formula & space group & case & method & remark & theoretical E$_{g}$ after H filling [eV] \\
\hline
Ho$_{3}$In$_{2}$Mg$_{3}$Pt & #189 & element: H & DFT-r2SCAN & 4f levels left out & 0.00 \\
Ca2Pt2In & Immm & element: H & DFT-r2SCAN & - & 0.00 \\
Ni$_{4}$TaTi & #123 & element: H & DFT-r2SCAN & - & 0.00 \\
ZrRhSi & Pnma & element: H & DFT-r2SCAN & - & 0.00 \\
CdPt$_{2}$Sm$_{2}$ & #127 & element: H & DFT-r2SCAN & 4f levels left out & 0.00 \\
L12 Mn3Ir & Pm-3m & element: H & DFT-r2SCAN & - & 0.00 \\